Calculated properties

compound & space group & system & functional & remark & cleavage energy E$_{cl}$ [J m-2] \\
\hline
SnAsSe3 & R-3 & sheet, 2 layers & rev-vdW-DF2 & - & 0.3 \\
Al2TeSe & R3m & sheet, 3 layers & PBE+D3(BJ) & - & 0.3 \\
HfS3 & P21/m & sheet, 1 layer & PBE+D3(BJ) & - & 0.4 \\
As$_{2}$S$_{3}$ & P$\bar{1}$ & two-dimensional (2D) nanosheet, thickness of 2 layers & PBEsol+D3(BJ) & doubtful: it includes the strain energy of another functional's geometry & 0.7 \\
ordered In$_{0.5}$Ga$_{0.5}$Te & P6$_{3}$mc & two-dimensional (2D) nanosheet, thickness of 3 layers & SevenNet-0+D3(BJ) (machine-learned potential) & - & 0.3 \\
beta-InSe & P6$_{3}$/mmc & two-dimensional (2D) nanosheet, number of layers: 1 & PBE+D3(BJ) & - & 0.3 \\
In$_{6}$Se$_{5}$S & Cm & two-dimensional (2D) nanosheet, number of layers: 1 & PBE+D3(BJ) & - & 0.3 \\
Sn2SSe & Amm2 & sheet, 4 layers & rev-vdW-DF2 & - & 0.5 \\
ordered Sb$_{2}$S$_{1.5}$Te$_{1.5}$ & Cm & two-dimensional (2D) nanosheet, thickness of 2 layers & PBE+D3(BJ) & - & 0.5 \\
ordered In$_{0.5}$Ga$_{0.5}$S & R3m & two-dimensional (2D) nanosheet, number of layers: 1 & PBE+D3(BJ) & - & 0.3 \\
As$_{2}$Se$_{3}$ & P2$_{1}$/c & two-dimensional (2D) nanosheet, thickness of 2 layers & SevenNet-l3i5+D3(BJ) (machine-learned potential) & - & 0.4 \\
Sb$_{2}$Te$_{3}$ & R$\bar{3}$m & two-dimensional (2D) nanosheet, thickness of 2 layers & PBE+D3(BJ) & - & 0.5 \\
WSSe & P3m1 & two-dimensional (2D) nanosheet, thickness of 3 layers & PBE+D3(BJ) & - & 0.6 \\
WSTe & R3m & two-dimensional (2D) nanosheet, thickness of 4 layers & PET-MAD-S 1.6+D3(BJ) (machine-learned potential) & - & 0.5 \\
MoSTe & P$\bar{3}$m1 & two-dimensional (2D) nanosheet, thickness of 2 layers & PET-OMat-S+D3(BJ) (machine-learned potential) & - & 0.5 \\
CdCl$_{2}$ & R$\bar{3}$m & two-dimensional (2D) nanosheet, number of layers: 1 & r²SCAN+D3(BJ) & - & 0.2 \\